When a free-standing 0.72 nm thick (100) film of NiAl [Pm-3m] (5 atomic layers, both faces Al-terminated, with 6.1 N atoms/nm² adsorbed in an ordered layer on the top face) is calculated with r2SCAN (remark: not checked against measurements), the [E(slab + n N) − E(slab) − (n/2) E(N₂)]/n without ZPE is -1.32 eV.